Calculated properties

With RPBE on rescaled rev-vdW-DF2 geometries, we obtain for Pt in place of one Al atom 2.1 Å below the Al/Co-terminated CoAl(110) surface (remark: the same calculation in rev-vdW-DF2 missed its lab check on pure metals) an E_f(Pt_Al) with respect to solid Pt and Al of 1.53 eV. With r2SCAN+rVV10 on rescaled rev-vdW-DF2 geometries, we obtain for Ti in place of one Si atom in the top plane of the Ni/Si-terminated NiSi(111) surface (axes b < a < c) (remark: the same calculation in rev-vdW-DF2 missed its lab check on pure metals) an E_f(Ti_Si) with respect to solid Ti and Si of 0.11 eV and an impurity segregation energy, E(this site) − E(same site type 4.9 Å deep) of -0.40 eV. With rev-vdW-DF2, we obtain for Br in place of one Al atom 5.3 Å below the Al-terminated Al3Ta(110) surface (remark: this method missed its lab check on pure metals) a substitutional formation energy E_f (μ_Br from gaseous HBr minus 1/2 H2, μ_Al from bulk solid Al) of 3.54 eV. Calculations on the CoSi(100) slab with one Pt atom substituted at the Si site 4.4 Å below its Co/Si-terminated surface with RPBE on rescaled rev-vdW-DF2 geometries (remark: the same calculation in rev-vdW-DF2 missed its lab check on pure metals; the clean slab may be magnetic) yield an E_f(Pt_Si) with respect to solid Pt and Si of 2.06 eV. Calculations on the NiAl(110) slab with one H atom substituted at the Ni site 2.1 Å below its Al/Ni-terminated surface (H sits at the side of the vacancy, whose formation is included) with rev-vdW-DF2 (remark: this method missed its lab check on pure metals) yield a substitution energy (H taken from gaseous ½ H2, Ni returned to ferromagnetic solid Ni) of 1.36 eV and an impurity segregation energy, E(this site) − E(same site type 4.2 Å deep) of -0.05 eV. Calculations on P_Si in IrSi(011) (Si termination, depth 2.7 Å) (shortest axis b, longest axis c) with rev-vdW-DF2 (remark: this method missed its lab check on pure metals) yield a ΔE for host + PH3(g) → host with P in place of one Si + 3/2 H2(g) + Si(s) of 0.12 eV and an impurity segregation energy, E(this site) − E(same site type 4.5 Å deep) of 0.11 eV. With r2SCAN+rVV10 on rescaled rev-vdW-DF2 geometries, we obtain for Si in place of one Co atom 1.9 Å below the Co/Si-terminated CoSi2(110) surface (remark: the same calculation in rev-vdW-DF2 missed its lab check on pure metals; metastable, as a structure with a displaced host atom lies lower) an E_sub (Si from Si(s), Co to FM Co(s)) of 1.69 eV and an impurity segregation energy, E(this site) − E(same site type 3.8 Å deep) of -0.17 eV. With RPBE on rescaled rev-vdW-DF2 geometries, we obtain for the RuAl(110) slab with one W atom substituted at the Al site 2.1 Å below its Al/Ru-terminated surface (remark: the same calculation in rev-vdW-DF2 missed its lab check on pure metals) an E_f(W_Al) with respect to solid W and Al of 0.27 eV and an impurity segregation energy, E(this site) − E(same site type 4.2 Å deep) of -0.02 eV. With BEEF-vdW on rescaled rev-vdW-DF2 geometries, we obtain for P_Cu in CuAl2(001) (θ phase, Al-terminated, site depth 1.0 Å) (P shifts off the site during geometry optimization) (remark: the same calculation in rev-vdW-DF2 missed its lab check on pure metals) a ΔE for host + PH3(g) → host with P in place of one Cu + 3/2 H2(g) + Cu(s) of -0.51 eV and an impurity segregation energy, E(this site) − E(same site type 3.5 Å deep) of -1.46 eV. With r2SCAN+rVV10 on rescaled rev-vdW-DF2 geometries, we obtain for W filling a single Rh vacancy 0.8 Å beneath the MnP-type RhSi(011) surface with Si termination (shortest axis b, longest axis c) (remark: the same calculation in rev-vdW-DF2 missed its lab check on pure metals) an E_f(W_Rh) with respect to solid W and Rh of 3.06 eV and an impurity segregation energy, E(this site) − E(same site type 3.3 Å deep) of 0.45 eV. Calculations on the P_Pt defect 2.3 Å below the Pt(111) surface (P shifts off the site during geometry optimization) with RPBE on rescaled rev-vdW-DF2 geometries (remark: the same calculation in rev-vdW-DF2 missed its lab check on pure metals) yield a ΔE for host + PH3(g) → host with P in place of one Pt + 3/2 H2(g) + Pt(s) of -0.95 eV and an impurity segregation energy, E(this site) − E(same site type 4.6 Å deep) of -0.91 eV. Calculations on Br in place of one Ti atom 4.2 Å below the Si-terminated C49-TiSi2(021) surface (axes a < c < b, Br relaxes off the site) with r2SCAN+rVV10 on rescaled rev-vdW-DF2 geometries (remark: the same calculation in rev-vdW-DF2 missed its lab check on pure metals; the real surface would probably be partly covered by its own adatoms) yield a substitutional formation energy E_f (μ_Br from gaseous HBr minus 1/2 H2, μ_Ti from bulk solid Ti) of 7.27 eV. Calculations on a ferromagnetic Ni(111) slab with one P-for-Ni substitution 4.0 Å below the surface with rev-vdW-DF2 (remark: this method missed its lab check on pure metals) yield an incorporation energy of P in place of Ni (P supplied by gaseous PH3 minus 3/2 H2, removed atom added to the ferromagnetic Ni crystal) of -1.27 eV. Calculations on C_Si in NbSi2(10-12) (Si termination, depth 4.1 Å) with BEEF-vdW on rescaled rev-vdW-DF2 geometries (remark: the same calculation in rev-vdW-DF2 missed its lab check on pure metals) yield a formation energy of substitutional C at the Si site with respect to CH4(g) − 2 H2(g) and Si(s) of 4.37 eV. With RPBE on rescaled rev-vdW-DF2 geometries, we obtain for Ta-substituted tetragonal MoSi2(110) (one Mo site, 4.6 Å below the Mo/Si-terminated surface) (remark: the same calculation in rev-vdW-DF2 missed its lab check on pure metals) an E_f(Ta_Mo) with respect to solid Ta and Mo of 0.45 eV. With r2SCAN+rVV10 on rescaled rev-vdW-DF2 geometries, we obtain for Ni in place of one Cu atom 5.4 Å below the Cu(100) surface (remark: the same calculation in rev-vdW-DF2 missed its lab check on pure metals) an E_sub (Ni replacing Cu, vs. solid Cu and FM solid Ni) of 0.03 eV.